| formula | space group | case | functional | remark | result |
|---|---|---|---|---|---|
| hexagonal Ca2Pd6Ge3(10-10) surface | P-62m | 12.6 Å film | SOGGA | doubtful: it includes the strain energy of another functional's geometry | surface energy 1.10 J/m2 |
| orthorhombic K2ZnGe2O6 | C2221 | Al substitutional on Zn, 1 in 4 | PBEsol+D3 | doubtful: it includes the strain energy of another functional's geometry | substitution energy -2.12 eV |
| La4InGa2 | R-3m | (10-11) surface, 8.9 Å film | r2SCAN+SOC | - | density of states within about 0.2 eV of the Fermi level 0.728 states/eV per atom |
| ScNiSn | - | (100) film, about 10 Å thick, with Si for the outermost Sn | r2SCAN | - | work function 4.39 eV |
| cubic MgIrRhAl | F-43m | neutral Mg-site vacancy, 32-atom cell, from the pure elements | mBEEF | doubtful: it includes the strain energy of another functional's geometry | defect formation energy 3.41 eV |
| orthorhombic Ti7Rh(010) surface | Immm | 11.2 Å film | LDA | doubtful: it includes the strain energy of another functional's geometry | surface energy 2.20 J/m2 |
| orthorhombic Ni4ZnO5 | Immm | - | vdW-DF | not the ground state | density of states within about 0.2 eV of the Fermi level 0.357 states/eV per atom; spin polarisation near the Fermi level 9.10 %; largest spin moment on one atom 1.528 μB |
| Cs2TlCl5 | I4mm | (100) surface, 11.6 Å film | LDA | - | electron affinity 4.69 eV |
| tetragonal ZrTe | P4/nmm | 2D form, 3 layers | r2SCAN+rVV10 | - | work function 3.65 eV |
| Hf6Zr2N | Fm-3m | - | r2SCAN | - | lattice constant a 9.009 Å |
| tetragonal MgSc2Co(110) surface | P4/mmm | 8.8 Å film | r2SCAN | - | work function 3.57 eV |
| hexagonal LaPtAs | P63/mmc | P substitutional on As, 1 in 12 | r2SCAN+SOC | - | density of states within about 0.4 eV of the Fermi level 0.302 states/eV per atom |
| tetragonal HfFe4Ge6 | I-42m | - | PET-OMat-S (machine-learned potential) | without LO-TO splitting | top optical phonon 372 cm-1 |
| MgLaRhSi2 | I-4m2 | Ge substituting for Si, 1 in 10 | HSE06 | - | substitution energy -0.01 eV |
| tetragonal Au14ZnIn | P4/mmm | Pd substitutional on Au (site 2 of 5), 1 in 28 | PBEsol | - | density of states within about 0.4 eV of the Fermi level 0.324 states/eV per atom |
| orthorhombic MgLa2Cu4Si3 | C222 | Al substitutional on Si (5-fold site), 1 in 9 | r2SCAN+SOC | - | density of states within about 0.4 eV of the Fermi level 0.456 states/eV per atom |